Computed values

HSE06 predicts that NaRuBiSbO6 (space group R3) has a magnetic moment per atom of 0.1 μB per atom.
MVS gives Ni4Pd3 (space group Immm, orthorhombic) a magnetic moment per atom of 0.6 μB per atom.
PBEsol gives PdCo3Pt (space group Imm2, orthorhombic) a magnetic moment per atom of 1.2 μB per atom.
BEEF-vdW gives NiCo5Rh4 (space group P-6m2, hexagonal) (+2% [11-20] uniaxial strain) a magnetic moment per atom of 1.1 μB per atom.
r²SCAN-L predicts that GaAu2Ti (space group P4/mmm, tetragonal) has a magnetic moment per atom of 0.2 μB per atom.
PBEsol predicts that MnVBaP2 (space group I-4m2, tetragonal) (remark: doubtful) has a magnetic moment per atom of 0.3 μB per atom.
PBEsol predicts that Mn4N (space group Pm-3m, cubic) (+0.8% [111] uniaxial strain) (remark: doubtful) has a magnetic moment per atom of 0.3 μB per atom. Measurements on unstrained Mn4N (Pm-3m) find a saturation moment per atom of 0.2 μB (0 K).
TASK gives C4H12Br4FeP (space group F-43m, cubic) (+2% biaxial strain parallel to (001)) a magnetic moment per atom of 0.2 μB per atom.
PBEsol predicts that PdMn (space group P4/mmm, tetragonal) (-0.75% [001] uniaxial strain) has a magnetic moment per atom of 0.0 μB per atom.
LDA predicts that Cd2Co3 (space group P4/mmm, tetragonal) has a magnetic moment per atom of 0.8 μB per atom.
LDA+U gives CuS2O7 (space group P-1, triclinic) a magnetic moment per atom of 0.1 μB per atom.
rSCAN predicts that MnPdSeS3 (space group Cm) (+0.8% uniaxial strain along [010]) has a magnetic moment per atom of 0.5 μB per atom.